vdW-DF-C09 gives Zn3Ag5 (Amm2) (remark: doubtful: the cell and its end members may not have kept one structure) a ΔE_mix vs. P63/mmc Zn and P63/mmc Ag of -76.78 meV atom⁻¹.